r2SCAN run on Al7Au3Ca (space group No. 167) finished: mean Bader effective charge QB of Ca = 1.39 e, mean Bader effective charge QB of Au = -3.56 e, mean Bader effective charge QB of Al = 1.33 e
r2SCAN run on La2TeO5 (space group P21/c) finished: hole effective mass mh* at 10° to the [101] axis = 1.0 mₑ, hole effective mass along the b axis = 5.2 mₑ, hole effective mass mh* at 12° to the [10−1] axis = 15 mₑ
HSE06 run on Na2Mn2(C2O4)(SO3)2·2H2O (space group C2/c) finished: calculated electronic band gap = 3.71 eV
r2SCAN run on Mg2Sb (space group No. 12) finished: Fermi-level DOS including spin-orbit effects = 0.31 per eV per atom
r2SCAN+rVV10 run on GeLa4P2 (space group No. 63) finished: elastic stiffness constant C11 = 112 GPa, elastic stiffness constant C12 = 47.7 GPa, elastic stiffness constant C13 = 32.6 GPa, elastic stiffness constant C22 = 86.9 GPa, elastic stiffness constant C23 = 48.8 GPa, elastic stiffness constant C33 = 85.0 GPa
HSE06 run on K2CdGe2O6 (space group C2221) finished: calculated electronic band gap = 4.22 eV
r2SCAN+U run on As3GdMn3Na3O15 (space group No. 176) finished: μ_Gd = 6.93 Bohr magnetons, μ_Mn = 3.34 Bohr magnetons
r2SCAN+rVV10 run on ordered Cs1.5Rb0.5NaAs (space group No. 156) finished: elastic stiffness constant C11 = 29.1 GPa, elastic stiffness constant C12 = 11.1 GPa, elastic stiffness constant C13 = 10.0 GPa, elastic stiffness constant C33 = 16.8 GPa, elastic stiffness constant C44 = 10.3 GPa, elastic stiffness constant C14 = 0.1 GPa
r2SCAN run on Ag5AsS5 (space group No. 12) finished: interband imaginary permittivity ε″ at 0.5 eV = 39, interband imaginary permittivity ε″ at 0.75 eV = 19, interband imaginary permittivity ε″ at 1 eV = 11, interband imaginary permittivity ε″ at 1.25 eV = 6.5, interband imaginary permittivity ε″ at 1.5 eV = 6.0, interband imaginary permittivity ε″ at 2 eV = 5.8
r2SCAN run on Sc3Zn9Al2 (space group Immm) finished: density of electronic states at εF = 0.36 per eV per atom
r2SCAN+rVV10 run on Sr2HfTe4 (space group Pbam) finished: Hf 5d electron count per atom (filled states) = 2.6, Te 5s electron count per atom (filled states) = 1.8, centre of gravity of the occupied Te 5s states with respect to the top of the valence band = -10.64 eV, Te 5p electron count per atom (filled states) = 5.0, centre of gravity of the occupied Te 5p states with respect to the top of the valence band = -2.22 eV
r2SCAN run on Au2Sc5Si2 (space group No. 64) finished: avg. Bader vol. (Sc) = 11.7 Å^3, avg. Bader vol. (Au) = 33.1 Å^3, avg. Bader vol. (Si) = 27.0 Å^3
r2SCAN run on AuGaInLa (space group No. 216) finished: interband imaginary permittivity ε″ at 0.5 eV = 169, interband imaginary permittivity ε″ at 0.75 eV = 82, interband imaginary permittivity ε″ at 1 eV = 44, interband imaginary permittivity ε″ at 1.25 eV = 31, interband imaginary permittivity ε″ at 1.5 eV = 21, interband imaginary permittivity ε″ at 2 eV = 15
r2SCAN+U run on CaMnO7P2 (space group No. 14) finished: distance to the convex hull = 18 meV atom⁻¹, theoretical density = 3.33 g/cm³
r2SCAN run on SmCoC2 (space group Amm2) finished: plasma frequency = 2.05 eV, Fermi velocity vF (rms) = 2.51 ×10⁵ m/s, ρ·λ = 30.9 ×10⁻¹⁶ Ω m², min. plasma freq. = 1.99 eV, maximum Drude plasma frequency = 2.15 eV, product of bulk resistivity and mean free path (ρ0λ) along the optimal axis = 25.8 ×10⁻¹⁶ Ω m²
r2SCAN shifted to the HSE06 gap+SOC run on rhombohedral AlBiO3 finished: absorption threshold for vertical transitions at α = 1 μm⁻¹ = 3.71 eV, calculated absorption edge offset above Eg = 0.00 eV, absorption threshold for vertical transitions at α = 10 μm⁻¹ = 3.96 eV, optical absorption coefficient for vertical transitions at a wavelength of 589 nm = 0.00 per μm, limiting efficiency of a 0.5-micrometre-thick solar cell based on the direct absorption spectrum = 0.5 %